Calculated properties

According to HSE06 on r2SCAN+rVV10 geometries, wurtzite AlN with Be on 16.7% of the cation sites and Ti on 16.7% of the cation sites (stress-free, one quasi-random Al32Be8Ti8N48 cell, uniform polarization reversal through the layered hexagonal structure) has a calculated band gap (at the transition state) of 1.40 eV. At the rev-vdW-DF2 level, the band of the antisymmetric C-H stretch of CH3 bonded to Si (6 modes per cell) at the reacting site before the step O-SiMe3* + MoO2Cl2 → O-MoO2Cl* + SiMe3Cl (earlier: SiMe3(NMe2) binds at O-H and loses NMe2 as HNMe2) on α-cristobalite SiO2(101) with 4.9 single silanols per nm² (1.6 nm² cell) (remark: such values missed their lab check in r2SCAN+rVV10) shows a harmonic wavenumber (intensity-weighted mean) of 3010 cm-1. According to r2SCAN, a Ga atom (bonded to 4 O; 2.87 Å from the defect) at an O vacancy with one H 2.9 Å away (charge -1; as H on metal; the missing O was bonded to 2 In, 1 Ga and 1 Zn; the metals nearest to the vacant site are Ga at 1.6 Å, In at 1.9 Å, Zn at 2.3 Å, In at 2.3 Å and Zn at 3.0 Å) in amorphous In-Ga-Zn oxide (In:Ga:Zn = 2:1:1) (remark: not checked against measurements; a learned potential made the glass; it may ionize in a larger cell; metals trap two of the electrons, and in HSE06 such forms are almost never as stable as charge +1; without the cell's charged background, about 0.2 eV higher per unit of positive charge; with the core hole its sign may differ) has an initial-state Ga 1s binding-energy shift (relative to its element's mean in the defect-free film) of 0.01 eV and an initial-state Ga 1s binding-energy shift (relative to the same atom without the defect) of -0.06 eV. At the RPBE//r2SCAN+rVV10 level, the ligand transfer F* + PCl3 → Cl* + PFCl2, which hands Cl to a top Hf atom (originally bonded to 5 F and 3 O) on F-covered monoclinic HfO2(-111), 18.3 F atoms/nm² (1.31 nm² supercell) (remark: r2SCAN+rVV10 missed its lab check on barriers; a lower path may exist; the starting site has a lower form; the surface is metastable, as it has a lower form) shows an activation barrier (from the adsorbed state) of 1.40 eV, a transition-state energy (relative to the separated reactants) of 2.01 eV and a reverse barrier (from the adsorbed products) of 0.49 eV.